First-principles data

Calculations on triclinic FeAlW₂O₈ (P-1) with r²SCAN yield a Curie–Weiss temperature of 24 K.
Calculations on orthorhombic Mo₂MnB₂ (Immm) with r²SCAN yield a Curie–Weiss temperature of 386 K.
With r²SCAN+U, we obtain for tetragonal Eu₂BrClF₂ (P4mm) a Curie–Weiss temperature of 1.1 K.
With r²SCAN, we obtain for YMnW2O8 (P1) a Curie–Weiss temperature of -51 K.
Calculations on tetragonal V₄GaAl (P4/mmm) with r²SCAN (remark: The state that began with all its spins parallel has lost its moments, and lies 4.6 meV per spin above this order in r2SCAN, which is far less than parallel spins do in the model. So its spins don't follow the model, and none of these values can be relied on) yield a Curie–Weiss temperature of -39 K.
Calculations on monoclinic RbFe₂Cl₈ (C2/m) with r²SCAN yield a Curie–Weiss temperature of 126 K.
With r²SCAN, we obtain for cubic Nb₂CrFe (Fm-3m) a Curie–Weiss temperature of -44 K.
Calculations on tetragonal Mg₂Co₂Si (P4/mbm) with r²SCAN (remark: The state that began with all its spins parallel has moments of quite other sizes, and lies 15 meV per spin above this order in r2SCAN, which is far more than in the model. So its spins don't follow the model, and none of these values can be relied on) yield a Curie–Weiss temperature of 713 K.
With r²SCAN, we obtain for tetragonal MgNb₂Co₂ (P4/mbm) a Curie–Weiss temperature of -301 K, a bandwidth of the spin-wave dispersion of 519 meV, a maximum magnon velocity of 180 km/s and a lowest magnon velocity of 93 km/s.
Calculations on tetragonal Co₄AuAl₅ (P4/mmm) with r²SCAN (remark: The state that began with all its spins parallel has moments of quite other sizes, and lies 11 meV per spin above this order in r2SCAN, which is far less than in the model. So its spins don't follow the model, and none of these values can be relied on) yield a Curie–Weiss temperature of 13 K.
With r²SCAN, we obtain for hexagonal Sc₅Ga₃Al (P6₃/mcm) a Curie–Weiss temperature of 43 K.
With r²SCAN, we obtain for orthorhombic La₃YSb₂ (Ibam) a Curie–Weiss temperature of 235 K.
Calculations on NbCo5Al4 (P4/mmm) with r²SCAN yield a Curie–Weiss temperature of -357 K.
Calculations on cubic Ti₆PdGe (Pm-3) with r²SCAN yield a Curie–Weiss temperature of 3.5 K.
With r²SCAN, we obtain for rhombohedral V₂SnC (R-3m) a Curie–Weiss temperature of 135 K and a maximum magnon velocity of 73 km/s.
With r²SCAN, we obtain for triclinic Cu₂NiTaO₆ (P1) a Curie–Weiss temperature of -10 K.
Calculations on hexagonal Ti₂Mn₃Ge (P6₃/mmc) with r²SCAN yield a Curie–Weiss temperature of -377 K.
With r²SCAN, we obtain for orthorhombic MgTi₄ (Immm) a Curie–Weiss temperature of 52 K.
Calculations on monoclinic europium dicarbide (EuC₂) (C2/c) with r²SCAN+U yield a Curie–Weiss temperature of 34 K. In the lab, EuC2 (phase not stated) shows a Curie-Weiss temperature of 14 K.
Calculations on HfMn4Ga (F-43m) with r²SCAN yield a Curie–Weiss temperature of -1540 K.
With r²SCAN, we obtain for Mn3GeO4 (Pmn21) a Curie–Weiss temperature of -986 K.
Calculations on hexagonal Sc₂Mn₃Ir (P6₃/mmc) with r²SCAN yield a Curie–Weiss temperature of -917 K.
With r²SCAN+U, we obtain for monoclinic Na₄EuSi₂Se₆ (C2) a Curie–Weiss temperature of 0.015 K.
Calculations on tetragonal Ti₂VGe (P4/mmm) with r²SCAN (remark: With all its spins parallel, the crystal lies 15 meV per spin above this order in r2SCAN, which is far less than in the model. So its spins don't follow the model, and none of these values can be relied on) yield a Curie–Weiss temperature of -109 K.